Crystal & Symmetry & System & Theory & Remark & Formation enthalpy [eV] \\
\hline
ordered In$_{0.5}$Ga$_{0.5}$S & P-3m1 & neutral Ga antisite on the In site (GaIn), 32-atom supercell at +0.75% equibiaxial strain parallel to (0001), pure elements as reservoirs & DFT-LDA & doubtful: it includes the strain energy of another functional's geometry & -0.25 \\
KH3F4 & R-3c & neutral F vacancy (next to 3 H), 32-atom cell, from the pure elements & GGA-PBE & - & 6.20 \\
half-Heusler YNiBi & F-43m & neutral Bi interstitial, 24-atom cell, from the pure elements & PET-OMat-S (machine-learned potential) & - & 4.46 \\
NbW$_3$Se$_8$ & Pmm2 & neutral Se vacancy defect (VSe) (site 4 of 4), 24-atom host supercell, chemical potentials taken from the elemental phases & PBE+D3(BJ) & - & 2.72 \\
ordered In$_{0.5}$Ga$_{0.5}$AlO$_3$ & R3 & neutral Ga vacancy defect (VGa), 40-atom host supercell, chemical potentials taken from the elemental phases & PET-OMat-S+D3(BJ) (machine-learned potential) & - & 8.67 \\
GeSb$_2$S$_2$Te$_2$ & - & neutral S antisite on the Te site (STe) (next to 3 Sb) in a sheet, 28-atom host supercell, chemical potentials taken from the elemental phases & GGA-PBE & - & -0.18 \\
Ca$_2$NI & R-3m & neutral Ca vacancy defect (VCa), 28-atom host supercell, chemical potentials taken from the elemental phases & GGA-PBE & doubtful: it includes the strain energy of another functional's geometry & 4.68 \\
zinc-blende ZnSe & - & neutral Zn vacancy defect (VZn), supercell size: 32 atoms, chemical potential limit: Se-rich & PET-OMat-S (machine-learned potential) & - & 1.77 \\
RuAl$_2$ & I4/mmm & neutral Al vacancy defect (VAl), supercell size: 27 atoms, chemical potential limit: Al-rich & GGA-PBE & doubtful & 2.65 \\
ordered GaP$_{0.25}$As$_{0.75}$ & I-42m & neutral As vacancy defect (VAs) (site 2 of 2), 32-atom host supercell, chemical potentials taken from the elemental phases & GGA-PBE & - & 3.00 \\
LaRu$_2$As$_2$ & I4/mmm & neutral La antisite on the Ru site (LaRu), 25-atom host supercell, chemical potentials taken from the elemental phases & r2SCAN meta-GGA & - & 1.98 \\
Hf$_4$WC$_5$ & R-3m & neutral C vacancy defect (VC) (site 2 of 3), 30-atom host supercell, chemical potentials taken from the elemental phases & r2SCAN meta-GGA & doubtful: it includes the strain energy of another functional's geometry & 1.73 \\
ordered InP$_{0.25}$As$_{0.25}$Sb$_{0.5}$ & R3m & neutral P antisite on the Sb site (PSb) (site 2 of 2), 32-atom host supercell, chemical potentials taken from the elemental phases & GGA-PBEsol & - & -0.21 \\
ordered Sc$_{0.25}$Ga$_{0.25}$Al$_{0.5}$N & Pm & neutral native N interstitial (N$_{\mathrm{i}}$), 32-atom host supercell, chemical potentials taken from the elemental phases & r2SCAN+D3(BJ)-ATM & doubtful: it includes the strain energy of another functional's geometry & 2.97 \\
KMgP & P4/nmm & neutral Mg vacancy defect (VMg), 24-atom host supercell, chemical potentials taken from the elemental phases & GGA-PBEsol & - & 3.56 \\
TaNbC & P3m1 & neutral native Ta interstitial (Ta$_{\mathrm{i}}$), 27-atom host supercell, chemical potentials taken from the elemental phases & SCAN & doubtful: it includes the strain energy of another functional's geometry & 7.93 \\
Ti$_6$GaAl$_5$ & C2/m & neutral Al antisite on the Ti site (AlTi) (next to 6 Al, 2 Ga and 4 Ti), 36-atom host supercell, chemical potentials taken from the elemental phases & r2SCAN meta-GGA & doubtful: it includes the strain energy of another functional's geometry & 0.30 \\
PtSeTe & P3m1 & neutral Se antisite on the Pt site (SePt), 27-atom host supercell, chemical potentials taken from the elemental phases & r2SCAN+rVV10 & doubtful: it includes the strain energy of another functional's geometry & 1.72 \\
ordered Ge$_{0.5}$Si$_{2.5}$N$_4$ & Pm & neutral N vacancy defect (VN) (site 2 of 8), 28-atom host supercell, chemical potentials taken from the elemental phases & GGA-PBEsol & - & 5.19 \\
Hf$_2$ZrNb$_2$S$_{10}$ & P1 & neutral Hf antisite on the Nb site (HfNb) (site 1 of 2), 30-atom host supercell, chemical potentials taken from the elemental phases & MACE-MPA-0 (machine-learned potential) & doubtful: it includes the strain energy of another functional's geometry & -1.65 \\
Ga2In3As5 & Cm & neutral Ga vacancy (site 1 of 2), 40-atom cell, from the pure elements & GGA-PBEsol & doubtful & 2.96 \\
SnMgSTe & R3m & neutral S antisite on the Te site (STe), 28-atom host supercell, chemical potentials taken from the elemental phases & r2SCAN+rVV10 & - & -0.69 \\
Hf3Zr2N5 & C2/m & neutral N interstitial, 30-atom cell, from the pure elements & GGA-PBE & doubtful: it includes the strain energy of another functional's geometry & 2.72 \\
ordered Al$_{0.5}$Ga$_{0.5}$As$_{0.25}$P$_{0.25}$Sb$_{0.5}$ & Pm & neutral Al antisite on the Sb site (AlSb) (site 2 of 2), 32-atom host supercell, chemical potentials taken from the elemental phases & GGA-PBE & - & 1.67 \\